Within DD-RSH-CAM, a vanadium-on-Al substitution in ordered Ga0.75Al0.25P (P-43m) (atomically ordered alloy) (remark: less sure for a partly filled d or f shell; this method missed its lab check) is found to have a transition level above valence band (0/-1) of 1.70 eV and a transition level below conduction band (0/-1) of 0.68 eV.

Within HSE, the H_i–P_Si complex in α-quartz SiO2 (P3221) (net magnetization 0 μB (q = +2), 1 μB (q = +1)) (remark: it has rearranged away from the named sites; one charge is never the lowest (negative U); the pair isn't bound at some charges) is found to have a transition level above valence band (+2/+1) of 3.83 eV and a transition level below conduction band (+2/+1) of 3.99 eV.

A Na_i center in ordered AlSb0.5As0.5 (P-4m2) (atomically ordered alloy) was studied in r²SCAN+rVV10 with HSE06 band edges + a hydrogenic model with r²SCAN's band mass (remark: a lower state may be missing; spin-orbit coupling matters here, and is left out), where its transition level above valence band (+1/0) equals 1.31 eV and its transition level below conduction band (+1/0) equals 0.02 eV.

Within r²SCAN, the Sr_Zr–Cl_O complex in monoclinic ZrO2 (P21/c) (lowest formation energy configuration for each q) (remark: one charge would lose its carrier to a band; not checked against measurements) is found to have a transition level above valence band (-1/-2) of 4.24 eV, a pressure coefficient of the transition level's height above the valence band (-1/-2) of 21 meV/GPa and a pressure coefficient of the transition level's depth below the conduction band (-1/-2) of -20 meV/GPa.

The Va_B–C_As complex in cubic BAs (lowest formation energy configuration for each q) was studied in HSE (remark: the spin is unsure; not checked against measurements), where its transition level above valence band (0/-1) equals 0.62 eV, its pressure coefficient of the transition level's height above the valence band (0/-1) equals 2 meV/GPa and its pressure coefficient of the transition level's depth below the conduction band (0/-1) equals -8 meV/GPa.

Within r²SCAN with HSE06 band edges, a W_Hf center in ordered Hf0.5Zr0.5O2 (P-1) (atomically ordered alloy) (remark: spin-orbit coupling matters here, and is left out; less sure for a partly filled d or f shell; a charge may not be stable; the carriers may be the host's own; the host's gap may be too narrow) is found to have a transition level above valence band (-2/-4) of 5.21 eV and a transition level below conduction band (-2/-4) of 0.17 eV.

Within rev-vdW-DF2, Cl on N's site beside a vacancy of N in free-standing monolayer h-BN (remark: such values missed their lab check) is found to have a transition level above valence band (+2/+1) of -2.08 eV, a transition level relative to the vacuum level (+2/+1) of -8.05 eV, a transition level above valence band (+1/0) of 0.64 eV, a transition level relative to the vacuum level (+1/0) of -5.33 eV, a transition level above valence band (0/-1) of 2.80 eV and a transition level relative to the vacuum level (0/-1) of -3.17 eV.

The Sc_Hf–C_O complex in polar orthorhombic HfO2 (Pca21) (lowest formation energy configuration for each q) was studied in DD-r²SCAN (remark: not checked against measurements), where its transition level above valence band (+3/+2) equals 3.11 eV, its pressure coefficient of the transition level's height above the valence band (+3/+2) equals -21 meV/GPa and its pressure coefficient of the transition level's depth below the conduction band (+3/+2) equals 33 meV/GPa.

Within G0W0@r²SCAN + r²SCAN+rVV10 relaxation energies, Zr on Ge's site in Ge4SeS3 (P-1) (an ordered alloy, on the 2i site with 2 S + 1 Se neighbours at a mean 2.48 Å) (remark: less sure for a partly filled d or f shell; not converged with the cell's size; not checked against measurements) is found to have a transition level above valence band (+2/+1) of 0.76 eV.

Within r²SCAN with HSE06 band edges, Ir on Mg's site in MgAl2O4 spinel (Fd-3m) (remark: spin-orbit coupling matters here, and is left out; less sure for a partly filled d or f shell; the host's gap may be too narrow) is found to have a transition level above valence band (+2/+1) of 2.20 eV, a transition level below conduction band (+2/+1) of 4.98 eV, a transition level above valence band (+1/0) of 3.13 eV, a transition level below conduction band (+1/0) of 4.05 eV, a transition level above valence band (0/-2) of 5.65 eV and a transition level below conduction band (0/-2) of 1.53 eV.

Within PBEsol on r²SCAN geometries, an extra Mo atom in amorphous SiOₓ with x = 1.75 (mean over cells' lowest sites) (remark: not checked against measurements; the glass is a bond-switching model; inside a band) is found to have a transition level above valence band (+3/+2) of -1.03 eV.

Ca on Y's site next to Hf on Y's site in cubic Y2O3 (Ia-3) (in its lowest form at each charge) was studied in DD-r²SCAN (remark: not checked against measurements), where its transition level above valence band (+1/0) equals 1.13 eV, its pressure coefficient of the transition level's height above the valence band (+1/0) equals -9 meV/GPa and its pressure coefficient of the transition level's depth below the conduction band (+1/0) equals 38 meV/GPa.

Within DD-r²SCAN, a Cd_Mg center in periclase (MgO) (net magnetization 1 μB (q = +1), 0 μB (q = 0)) is found to have a transition level above valence band (+1/0) of 1.04 eV and a transition level below conduction band (+1/0) of 7.58 eV.

A Pd_Cd center in zinc blende CdTe (F-43m) (net magnetization 3 μB (q = +1), 2 μB (q = 0)) was studied in HISS (remark: this method missed its lab check), where its transition level above valence band (+1/0) equals 0.14 eV and its transition level below conduction band (+1/0) equals 1.71 eV.

Within G0W0@r²SCAN + r²SCAN relaxation energies, a Re_B center in c-BP (remark: spin-orbit coupling matters here, and is left out; less sure for a partly filled d or f shell; not converged with the cell's size; not checked against measurements) is found to have a transition level above valence band (+1/0) of 0.22 eV.

Within G0W0@r²SCAN + r²SCAN relaxation energies, an Ir_Nb center in B-Nb2O5 (remark: spin-orbit coupling matters here, and is left out; less sure for a partly filled d or f shell; the host's gap is unsure; a doubtful quasiparticle; not converged with the cell's size; not checked against measurements) is found to have a transition level above valence band (+4/+3) of 0.48 eV.

An iron dopant on a dysprosium site in dysprosium(III) oxide (Ia-3, cubic) (Wyckoff 8a site, 6-fold coordinated by O, mean neighbour distance 2.28 Å) was studied in HSE (remark: less sure for a partly filled d or f shell; a charge may not be stable; the carriers may be the host's own; the host's gap may be too narrow; this method missed its lab check), where its transition level above valence band (+3/+2) equals 0.05 eV and its transition level below conduction band (+3/+2) equals 5.41 eV.

Within HSE, Bi on Ti's site in tetragonal BaTiO3 (P4mm) (remark: the perfect host is probably unstable at 0 K; spin-orbit coupling matters here, and is left out; the host's gap is unsure; this method missed its lab check) is found to have a transition level above valence band (+1/-1) of 1.83 eV and a transition level below conduction band (+1/-1) of 1.52 eV.

Within DD-r²SCAN, the H_i–Zr_La complex in hexagonal La2O3 (P-3m1) (lowest formation energy configuration for each q) (remark: not checked against measurements) is found to have a transition level above valence band (+2/0) of 3.79 eV, a pressure coefficient of the transition level's height above the valence band (+2/0) of -4 meV/GPa and a pressure coefficient of the transition level's depth below the conduction band (+2/0) of 7 meV/GPa.

Within r²SCAN+rVV10 + spin-orbit coupling, Sc substituting for S in free-standing monolayer 2H-WS2 (remark: such values missed their lab check) is found to have a transition level above valence band (+1/0) of 0.13 eV, a transition level below conduction band (+1/0) of 1.58 eV, a transition level relative to the vacuum level (+1/0) of -5.59 eV, a transition level above valence band (0/-1) of 1.35 eV, a transition level below conduction band (0/-1) of 0.36 eV and a transition level relative to the vacuum level (0/-1) of -4.37 eV.

Within r²SCAN with HSE06 band edges, a Pt_Al center in ordered In0.25Al0.75P (P-43m) (atomically ordered alloy) (remark: spin-orbit coupling matters here, and is left out; less sure for a partly filled d or f shell; the host's gap may be too narrow) is found to have a transition level above valence band (+1/0) of 0.78 eV, a transition level below conduction band (+1/0) of 1.62 eV, a transition level above valence band (0/-1) of 1.36 eV, a transition level below conduction band (0/-1) of 1.04 eV, a transition level above valence band (-1/-2) of 1.99 eV and a transition level below conduction band (-1/-2) of 0.42 eV.

The Va_O–Va_O complex in alpha-Al2O3 (R-3c) (net magnetization 1 μB (q = +3), 0 μB (q = +2)) was studied in HISS (remark: one charge is never the lowest (negative U); the pair isn't bound at some charges; this method missed its lab check), where its transition level above valence band (+3/+2) equals 3.43 eV and its transition level below conduction band (+3/+2) equals 6.01 eV.

isolated K adatom on an unsupported 1T-HfSe2 monolayer was studied in r²SCAN+rVV10 (remark: a shallow level, mostly set by the cell's size; depends on the cell's size; such values missed their lab check), where its transition level above valence band (+1/0) equals 0.76 eV, its transition level below conduction band (+1/0) equals 0.19 eV and its transition level relative to the vacuum level (+1/0) equals -5.13 eV.

Within r²SCAN, the Va_Al–C_N complex in wurtzite AlN (P63mc) (total magnetization (μB): 0 for q = -2, 1 for q = -3, metastable minimum for q = -2) (remark: the pair isn't bound at some charges; this method missed its lab check) is found to have a transition level above valence band (-2/-3) of 2.56 eV and a transition level below conduction band (-2/-3) of 2.35 eV.

Vanadium (V, which isn't a vacancy) on Ti's site in anatase TiO2 (I41/amd) (net spin 1 μB at charge 0 and 2 μB at charge -1) was studied in HSE, where its transition level above valence band (0/-1) equals 2.95 eV and its transition level below conduction band (0/-1) equals 0.72 eV.

The Va_O–Zr_Sc complex in cubic Sc2O3 (Ia-3) (lowest formation energy configuration for each q) was studied in DD-r²SCAN (remark: its two charges lie on unlike sites or axes; not checked against measurements), where its transition level above valence band (+1/0) equals 5.40 eV, its pressure coefficient of the transition level's height above the valence band (+1/0) equals 2 meV/GPa and its pressure coefficient of the transition level's depth below the conduction band (+1/0) equals 6 meV/GPa.

Within DD-r²SCAN, Au on Ge's site in rutile GeO2 (P42/mnm) (net spin 0 μB at charge +1 and 1 μB at charge 0, in a metastable form at charge 0) is found to have a transition level above valence band (+1/0) of 2.45 eV and a transition level below conduction band (+1/0) of 2.55 eV.

Within DD-RSH-CAM, substitutional K on the Zn site in ordered ZnSe₀.₂₅S₀.₇₅ (P4̄3m, No. 215) (ordered phase of the alloy) (remark: a lower state may be missing; a charge may not be stable; this method missed its lab check) is found to have a transition level above valence band (+1/0) of 0.79 eV, a transition level below conduction band (+1/0) of 2.92 eV, a transition level above valence band (0/-1) of 0.85 eV and a transition level below conduction band (0/-1) of 2.86 eV.

Within DD-r²SCAN, a Va_Se center in sphalerite ZnSe (net magnetization 1 μB (q = +1), 0 μB (q = 0)) (remark: one charge is never the lowest (negative U)) is found to have a transition level above valence band (+1/0) of 1.20 eV and a transition level below conduction band (+1/0) of 1.61 eV.

Within HSE, the Ga_i–In_Ga complex in β-Ga2O3 (lowest formation energy configuration for each q) (remark: not checked against measurements) is found to have a transition level above valence band (+3/+1) of 3.54 eV, a pressure coefficient of the transition level's height above the valence band (+3/+1) of 32 meV/GPa and a pressure coefficient of the transition level's depth below the conduction band (+3/+1) of 15 meV/GPa.

The Si_i–Al_Si complex in Si-I (net magnetization 1 μB (q = +2), 0 μB (q = +1)) was studied in r²SCAN (remark: it has rearranged away from the named sites; one charge would lose its carrier to a band; this method missed its lab check), where its transition level above valence band (+2/+1) equals -0.03 eV and its transition level below conduction band (+2/+1) equals 0.80 eV.

Within DD-RSH-CAM, N on O's site in ZrSiO4 (I41/amd) (remark: this method missed its lab check) is found to have a transition level above valence band (+4/0) of 2.64 eV, a transition level below conduction band (+4/0) of 5.35 eV, a transition level above valence band (0/-1) of 3.63 eV and a transition level below conduction band (0/-1) of 4.37 eV.